DFT results

Calculations on the band of the bend of OH bonded to Si (mixed with the Si-O stretch of OH bonded to Si; motion of the slab's own bonds; one mode per cell) at the reacting site before the step O-H* + Hf(NEt2)4 → O-Hf(NEt2)3* + HNEt2 on low-cristobalite SiO2(101) (single-silanol coverage: 4.9 nm⁻²) (lateral cell size 1.6 nm²) with DFT (PBEsol) (remark: not checked against measurements) yield an integrated IR absorption intensity per cell, polarised along the surface normal of 11 km/mol.